Compound, Case, Theory, Remark, Result
otherwise H-covered Si(110), "reaction SiH3Cl(g) → SiH3* + Cl* (dissociative adsorption) at two bonded surface atoms (bare Si and bare Si), 1.25 nm² cell", transition-state theory on HSE06-D3(BJ)//r2SCAN+rVV10, r2SCAN+rVV10 missed its lab check on barriers, "log10 of the rate constant of crossing the barrier in s⁻¹ (from the adsorbed state, 800 °C) 11.3; log10 of the rate constant of crossing the barrier in s⁻¹ (from the adsorbed state, 1000 °C) 11.3"
"hydrogen-passivated (2×1) reconstruction of the silicon (001) surface, outside the reaction site", "reaction SiH2CH3* + H* → SiH2* + CH4(g) (elimination from an adsorbed fragment; the group's CH3 leaves with the other site's H) at neighbouring atoms of two dimers in one row (Ge-SiH2CH3 and Ge-H), 2.36 nm² surface cell", transition-state theory on r2SCAN+rVV10, not checked against measurements, log10 of the rate constant of crossing the barrier in s⁻¹ (400 °C) -6.0; log10 of the rate constant of crossing the barrier in s⁻¹ (600 °C) -1.7; log10 of the rate constant of crossing the barrier in s⁻¹ (800 °C) 1.0; log10 of the rate constant of crossing the barrier in s⁻¹ (1000 °C) 2.8
α-cristobalite SiO2(101) with single silanols (one OH per surface Si) at 4.9 per nm², "reaction O-Hf(NEtMe)3* + O3 → O-Hf(NEtMe)2(NMeCHMe-OOOH)* (oxidant's insertion; following O-H* + Hf(NEtMe)4 → O-Hf(NEtMe)3* + HNEtMe; the grafted Hf is bonded to one O and one OH of the surface), 1.63 nm² surface cell", transition-state theory on r2SCAN+rVV10, not checked against measurements; a higher saddle may lie on the way; a spin crossing wasn't calculated; an electron probably moves on adsorption; its electronic state is in doubt; one determinant describes ozone poorly; the surface has already gained unpaired spins, "log10 of the rate constant of crossing the barrier in s⁻¹ (from the adsorbed state, 100 °C) 5.9; log10 of the rate constant of crossing the barrier in s⁻¹ (from the adsorbed state, 200 °C) 7.5; log10 of the rate constant of crossing the barrier in s⁻¹ (from the adsorbed state, 300 °C) 8.5; log10 of the rate constant of crossing the barrier in s⁻¹ (from the adsorbed state, 400 °C) 9.2"